1. alpha-Al₂O₃, Pt-on-Al substitution (PtAl), charge 0, spin 1/2, about C1 symmetry, nucleus: O with 3 Al at 1.81 to 1.96 Å and 1 Pt at 2.19 Å, 2.19 Å from the atom with the most spin: r2SCAN on HSE06 geometries (remark: in a test radical the isotropic part was over 25% off the all-electron value) isotropic hyperfine parameter a for ¹⁷O -103 MHz, electron–nuclear dipolar coupling constant T for ¹⁷O (A∥ = A_iso + 2T) -27.3 MHz